First-principles data

Task: estimate the RPBE//r2SCAN+rVV10 result for the reaction O(surface) + Br2(g) → 2 Br(surface) + 1/2 O2(g) on initially bare HfO2(-111) (monoclinic phase), 1.5 O/nm² exchanged, 2 Br in for every O out (surface unit cell of 1.31 nm²) (remark: not checked against measurements).
Answer: mean reaction energy (from zero up to this coverage) 0.22 eV

Q: What does RPBE//r2SCAN+rVV10 give for the reaction OH(surface) + HBr(g) → Br(surface) + H2O(g) on rearranged form of amorphous Al2O3 with OH, after replacing 3.6 OH per nm² by Br (1.11 nm² cell) (remark: not checked against measurements; a rebuilt layer, which a real surface needn't reach; one patch of a glass that a learned potential made)?
A: The mean reaction energy (from zero up to this coverage) is -0.13 eV and the mean reaction energy (from 1.8 per nm² up to this coverage) is -0.24 eV.

Q: What does rev-vdW-DF2//r2SCAN+rVV10 give for the reaction NH3(g) → N(surface) + 3/2 H2(g) on initially clean Al(110) after adsorption of 4.4 N atoms per nm² (surface unit cell of 0.90 nm²) (remark: r2SCAN+rVV10 missed its lab check; a rebuilt layer, which a real surface needn't reach)?
A: The mean reaction energy (from zero up to this coverage) is -0.78 eV.

Task: estimate the r2SCAN+rVV10 result for the reaction OH(surface) + HBr(g) → Br(surface) + H2O(g) on hydroxylated monoclinic ZrO2(-111), with 4.5 bridging OH per nm², after replacing 3.0 OH per nm² by Br (1.33 nm² cell) (remark: not checked against measurements).
Answer: mean reaction energy (from zero up to this coverage) -0.55 eV and mean reaction energy (from 1.5 per nm² up to this coverage) -0.38 eV

Q: What does rev-vdW-DF2//r2SCAN+rVV10 give for the reaction HF(g) → HF(surface, split or whole) on AlN(10-10), with one F on each top Al and one H on each top N, after adsorbing 8.6 HF per nm² (surface unit cell of 0.93 nm²) (remark: not checked against measurements; a rebuilt layer, which a real surface needn't reach)?
A: The mean reaction energy (from zero up to this coverage) is -1.31 eV and the mean reaction energy (from 6.5 per nm² up to this coverage) is -1.78 eV.

Q: What does (RPA+rSE)@PBEsol//r2SCAN+rVV10 give for the reaction O(surface) + 2 HCl(g) → 2 Cl(surface) + H2O(g) on SiO2(0001) (α-quartz, initially bare, Si-O-Si terminated) after O → 2 Cl substitution at 0.7 sites/nm² (surface unit cell of 1.44 nm²) (remark: not checked against measurements)?
A: The mean reaction energy (from zero up to this coverage) is 0.39 eV.

Task: estimate the RPBE//r2SCAN+rVV10 result for the reaction H(surface) + HF(g) → F(surface) + H2(g) on Si(100)-(2×1), with one H on each dimer atom, after replacing 0.8 H per nm² by F (1.18 nm² cell) (remark: r2SCAN+rVV10 missed its lab check on metals).
Answer: mean reaction energy (from zero up to this coverage) -0.85 eV

Q: What does r2SCAN+rVV10 give for the reaction HF(g) → HF(surface, split or whole) on hydroxyl-covered (111) facet of bixbyite-structured In2O3 carrying 3.4 bridged OH groups per square nanometer, after taking up 3.4 HF per square nanometer (surface unit cell of 1.78 nm²) (remark: not checked against measurements; a rebuilt layer, which a real surface needn't reach)?
A: The mean reaction energy (from zero up to this coverage) is -1.54 eV and the mean reaction energy (from 2.3 per nm² up to this coverage) is -1.44 eV.